Calculated properties

* B2 Mg1 Mn1 O5 (space group No. 2), T = 600 K: r²SCAN+U frequency at 50% cumulative lattice thermal conductivity 80 cm⁻¹, frequency at 90% cumulative lattice thermal conductivity 310 cm⁻¹
* Ba2Gd(CO3)2F3 (space group Pbcn), at 300 K: r2SCAN frequency at 50% cumulative lattice thermal conductivity 39 cm⁻¹, frequency at 90% cumulative lattice thermal conductivity 92 cm⁻¹
* yttrium oxycyanamide (Y₂O₂(CN₂)) (space group No. 164), T = 600 K: r2SCAN frequency at 50% cumulative lattice thermal conductivity 98 cm⁻¹, frequency at 90% cumulative lattice thermal conductivity 197 cm⁻¹
* Al1 As3 Ca3 (space group No. 62), T = 300 K: r2SCAN frequency at 50% cumulative lattice thermal conductivity 57 cm⁻¹, frequency at 90% cumulative lattice thermal conductivity 133 cm⁻¹
* B-type scandium oxide (space group No. 12), T = 600 K: r2SCAN frequency at 50% cumulative lattice thermal conductivity 102 cm⁻¹, frequency at 90% cumulative lattice thermal conductivity 375 cm⁻¹
* Ba2 O3 Sr1 (space group No. 71), T = 300 K: r2SCAN frequency at 50% cumulative lattice thermal conductivity 51 cm⁻¹, frequency at 90% cumulative lattice thermal conductivity 245 cm⁻¹
* Sr7H12Br2 (space group P-6), at 300 K: r2SCAN frequency at 50% cumulative lattice thermal conductivity 57 cm⁻¹, frequency at 90% cumulative lattice thermal conductivity 111 cm⁻¹
* YOF (space group Pnma), at 600 K: r2SCAN frequency at 50% cumulative lattice thermal conductivity 90 cm⁻¹, frequency at 90% cumulative lattice thermal conductivity 263 cm⁻¹
* Ag1 S1 Se2 Sr1 Y1 (space group No. 63), T = 600 K: r2SCAN frequency at 50% cumulative lattice thermal conductivity 40 cm⁻¹, frequency at 90% cumulative lattice thermal conductivity 134 cm⁻¹
* LaSiO3F (space group P-62c), at 300 K: r2SCAN frequency at 50% cumulative lattice thermal conductivity 46 cm⁻¹, frequency at 90% cumulative lattice thermal conductivity 246 cm⁻¹
* high-temperature monoclinic chromium triiodide, T = 300 K: r²SCAN+U+rVV10 frequency at 50% cumulative lattice thermal conductivity 33 cm⁻¹, frequency at 90% cumulative lattice thermal conductivity 83 cm⁻¹
* NaTiSi2O6 (space group P-1), at 300 K: r²SCAN+U frequency at 50% cumulative lattice thermal conductivity 79 cm⁻¹, frequency at 90% cumulative lattice thermal conductivity 301 cm⁻¹